Computed values

We ran PBEsol on a neutral Cu vacancy (VCu) in cubic CuCo7 (space group Fm-3m) (32 atoms per supercell) (remark: doubtful) and found that its cell spin magnetic moment is 45.82 μB. We ran r2SCAN+D3(BJ) on a neutral F interstitial in Bi3SbSe3Te3 (space group Cm) (30-atom cell) (remark: doubtful: the moment doesn't fit the electron count, so bands are partly filled on this k-mesh) and found that its cell spin magnetic moment is 0.556 μB and its max. atomic spin moment ms is 0.084 μB. We ran r2SCAN+rVV10 on Mn incorporated on the vanadium sublattice (Mn_V) in alpha-vanadium(V) oxide (1/8 substitution) and found that its cell spin magnetic moment is 2 μB and its max. atomic spin moment ms is 1.640 μB. When a neutral Sc vacancy (VSc) (site 2 of 2) in monoclinic Al2Sc3YN6 (space group P2/m) (24 atoms per supercell) is calculated with AM05 (remark: doubtful), the cell spin magnetic moment is 0.016 μB and the max. atomic spin moment ms is 0.001 μB. We ran r2SCAN-L on Zr incorporated on the Zn sublattice (ZrZn) in 2H-zinc selenide (1/24 substitution) (remark: doubtful: the moment doesn't fit the electron count, so bands are partly filled on this k-mesh) and found that its cell spin magnetic moment is 1.75 μB and its max. atomic spin moment ms is 1.063 μB. We ran GAM on Sb substituting for Se in BaSrSe2O6 (space group R-3) (1 in 8) and found that its cell spin magnetic moment is 1 μB and its max. atomic spin moment ms is 0.201 μB. When a neutral In-on-As antisite (site 1 of 4) in InGa6As7 (space group I-4m2) (28-atom cell) is calculated with PBEsol+D3 (remark: doubtful), the cell spin magnetic moment is 0.271 μB and the max. atomic spin moment ms is 0.073 μB. We ran PBEsol on N incorporated on the C sublattice (NC) (site 6 of 6) in monoclinic Si2C3 (space group Cm) (1/30 substitution) (remark: doubtful: the cell isn't fully relaxed) and found that its cell spin magnetic moment is 0.972 μB and its max. atomic spin moment ms is 0.249 μB.